Computed values

Compound & System & Theory & Remark & Transition-state destabilization relative to the clean surface, both energies referenced to the gas (positive = less stable) [eV] \\
\hline
reaction Ru(EtCp)2* → Ru(cyclo[C(CH2CH3)CCHCHCH])(EtCp)* + H* on Ru(10-15) precovered with 5.9 CO per nm² & surface cell area 1.69 nm² & RPBE//rev-vdW-DF2 & the barrier may be too low, as DFT didn't follow the whole path & 0.68 \\
CH$_3$OH* → CH$_3$O* + H* on Rh(111) at an hfac precoverage of 1.3 nm⁻² & 1.57 nm² cell, hfac: hexafluoroacetylacetonate & r²SCAN+rVV10//rev-vdW-DF2 & the same calculation in rev-vdW-DF2 missed its lab check on clean surfaces' barriers; the barrier may be too high, as the path starts above the reactants' lowest state; the slab's lower magnetic state isn't used; the clean surface's cell may differ in width & -0.02 \\